DFT results

crystal, space group, system, functional, remark, result
GeCl3⁻ + OH channel of dissociative attachment to GeCl3(OH) in the gas phase, -, -, PBE0-D3(BJ)//ωB97X-D3(BJ), not checked against measurements, 0 K thermochemical threshold energy 0.23 eV
tetragonal hafnium silicate, I4_1/amd, "point defect La_Hf, ground-state configuration in each charge state", HSE06, the supercell may bias an open shell's anisotropy; not checked against measurements, "min eig(Pij), elastic dipole tensor, q = +1, EF − E_VBM = 0 (positive for expansion) 25.1 eV; elastic dipole P_mid (intermediate eigenvalue, positive for outward expansion of the crystal), charge +1, EF = VBM 25.8 eV; elastic dipole tensor, max. principal value (q = +1, EF at VBM, > 0 for expansion) 36.6 eV"
As2Se3, C2/m, "Si on As's site, on the 4i site with 6 Se neighbours at a mean 2.68 Å", DD-RSH-CAM, this method missed its lab check, most positive stable charge 1 e; lowest stable charge state q 0.00 e
periodic bulk crystal of Ga2O3, C2/m, etch reaction 1/2 Ga2O3(s) + 3 HCl(g) + NH3(g) → GaCl3(NH3)(g) + 1.5 H2O(g), HSE06-D3(BJ)//r²SCAN+rVV10, only r2SCAN+rVV10 has a lab check's verdict, ΔE_overall per atom removed -1.51 eV
a-In–Ga–Zn–O with cation ratio In:Ga:Zn = 1:1:4, -, "Zn atom (bonded to 4 O; 3.45 Å from the defect) at an O vacancy (charge 0; the missing O was bonded to 1 Ga and 3 Zn; nearest metals Zn at 1.5 Å, Ga at 1.6 Å, Zn at 2.2 Å, Zn at 2.6 Å and Zn at 2.8 Å)", r²SCAN, such values missed their lab check; a learned potential made the glass; includes a lasting rearrangement of the glass, C_Q(⁶⁷Zn) 15.0 MHz; ηQ 0.23
gas-phase oxidative-addition pathway from RhCl(PF3) + H2 to RhH2Cl(PF3), -, -, r²SCAN-D4//ωB97X-D3(BJ), the same calculation in ωB97M-V missed its lab check on transition metals' reaction enthalpies, enthalpy change of the reaction at 298 K -153.3 kJ/mol
α-cristobalite SiO2(101) with a surface F concentration of 4.9 × 10¹⁴ atoms/cm², -, "etch step (*O)3SiF + FNO(g) → (*O)2SiF2 + *ONO (FNO breaking the Si-O back bond), 1.63 nm² surface cell", rev-vdW-DF2//r²SCAN+rVV10, not checked against measurements, E_ads = E(surface + reactant) − E(surface) − E(reactant) -0.23 eV; relative energy of the product (separated reactants = 0) 0.40 eV; reaction energy from separated reactants to product at the most favorable site found 0.26 eV
beta-silicon nitride, -, "point defect Au_i, charge 0, spin 1/2, about C3h symmetry, nucleus: Si with 4 N at 1.73 to 1.77 Å, 2.7 Å from the atom with the most spin, mean of 3 alike", PBEsol on HSE06 geometries, the isotropic part lacks core polarization, ²⁹Si isotropic hf coupling (Axx + Ayy + Azz)/3 1.59 MHz; ²⁹Si dipolar hyperfine coupling T (A∥ = a_iso + 2T) -0.64 MHz
FeSi-type ruthenium monosilicide, P2_13, point defect F_Si, HSE06, -, "d_min(F–Ru), q = +1 2.12 Å; F off-site displacement, q = +1 0.32 Å; d_min(F–Ru), q = -1 2.08 Å; F off-site displacement, q = -1 0.45 Å"
cubic zirconium nitride, Fm-3m, point defect Pt_Zr, r²SCAN, not checked against measurements, "Pt impurity formation energy, referenced to bulk Pt and bulk Zr 5.21 eV"
amorphous ternary oxide containing indium and gallium in a mole ratio of 3 to 1, -, "O atom (bonded to 2 In and 1 Ga at 1.85 to 2.20 Å), non-defective cell, melt-quench realization 3", LAK on r²SCAN geometries, such values missed their lab check; a learned potential made the glass, C_Q (e²qQ/h) of ¹⁷O 4.50 MHz
bare (0001)-oriented ruthenium surface, -, "C atom (in C2H6Pt; bonded to 3 H and Pt; one of 2 alike) of reacted Pt(MeCp)Me3 (split into C2H6Pt (on Ru), C6H7 (on Ru) and CH3 (on Ru)), 0.99 nm⁻² coverage", r²SCAN on r²SCAN+rVV10 geometries, other products may be lower, "ground-state QTAIM charge of C -0.10 e; C Bader charge (core-hole state, incl. hole charge) -1.07 e; change in adsorbate Bader electron population from the ground state to the core-hole state (overestimates electron transfer) 0.86; range (max − min) of C 1s shifts over like atoms in the initial-state approximation 0.17 eV"
"Lu+Ta co-substituted HfO2 with the tetragonal P42/nmc structure (cation-site fractions: 12.5% Lu, 12.5% Ta)", -, "zero stress, one Hf24Lu4Ta4O64 special quasirandom structure (SQS)", HSE06 on r²SCAN+rVV10 geometries, the same calculation in r2SCAN+rVV10 missed its lab check, energy relative to the polar orthorhombic Pca2_1 phase 31.5 meV per formula unit
amorphous ternary oxide containing indium and zinc in a mole ratio of 1 to 3, -, "O atom (bonded to 1 In and 3 Zn at 1.94 to 2.19 Å), non-defective cell, melt-quench realization 3", r²SCAN with semicore states, "such values missed their lab check; a learned potential made the glass; the sign means little, as η is near 1", C_Q (e²qQ/h) of ¹⁷O 1.05 MHz
cubic rhodium, Fm-3m, "vacancy-mediated Rh self-diffusion jump, 2.69 Å hop along (0, 0.5, 0.5) in fractional coordinates", r²SCAN + a wind-force scattering model, this method missed its lab check; the calculated sign isn't robust; its sign is often wrong in transition metals, "electromigration wind-force coefficient K, Z*_wind × ρ, with j parallel to the jump vector (negative = force in the direction of electron flow) -16 μΩ·cm"
gas-phase reaction LaCp3(thf) → LaCp3 + THF, -, thf: tetrahydrofuran, a collision-limit estimate on ωB97M(2)//PBE0-D3(BJ), not checked against measurements, log₁₀ of the upper-bound high-pressure-limit rate coefficient in s⁻¹ at 200 °C 9.7; log₁₀ of the upper-bound high-pressure-limit rate coefficient in s⁻¹ at 300 °C 11.3; log₁₀ of the upper-bound high-pressure-limit rate coefficient in s⁻¹ at 400 °C 12.3